Si2GeC (space group P-4m2) by GFN1-xTB (tight binding) → elastic Debye temperature 560.2 K
CdAsP (space group I212121) by DFT (PBEsol) → elastic Debye temperature 249.6 K
ordered Mg0.5Zn0.5O (space group P4/mmm, #123) by PET-OMat-S (machine-learned potential) → elastic Debye temperature 635.0 K
NiCdZnSn intermetallic (space group P3m1, #156) by DFT (PBEsol) → elastic Debye temperature 208.3 K
cesium tin lead bromide (Cs4SnPb3Br12) (space group Im-3m, #229) by PET-OMat-S+D3(BJ) (machine-learned potential) → elastic Debye temperature 132.5 K
Na2HF (space group P4/mmm, #123) by r2SCAN+D3(BJ) → elastic Debye temperature 521.3 K
In3Al2P2As3 (space group Cm, #8) by SevenNet-l3i5 (machine-learned potential) → elastic Debye temperature 297.4 K
scandium aluminum nitride (Sc2AlN3) (space group Immm, #71) by DFT (PBEsol) → elastic Debye temperature 924.5 K
Zn3SSeTe (space group P3m1) by DFT (PBE) → elastic Debye temperature 265.9 K
scandium aluminum gallium nitride (Sc2AlGa3N6) (space group C2/m, #12) by SevenNet-l3i5 (machine-learned potential) → elastic Debye temperature 620.5 K
ZnSnPAs (space group Cc, #9) by DFT (PBE) → elastic Debye temperature 303.3 K
Sc2CuAg (space group Fm-3m) by PET-OMat-S (machine-learned potential) → elastic Debye temperature 273.6 K
SnGeSi4O12 (space group C2, #5) by rigid-ion Morse (force field) → elastic Debye temperature 353.2 K
Si5C3 (space group P-43m) by revPBE (remark: doubtful) → elastic Debye temperature 859.8 K
Pb2Si4C3Ge3 (space group Cm, #8) by PET-OMat-S (machine-learned potential) → elastic Debye temperature 249.3 K
magnesium cadmium zinc oxide (MgCd2ZnO4) (space group Amm2, #38) by DFT (PBE) → elastic Debye temperature 296.9 K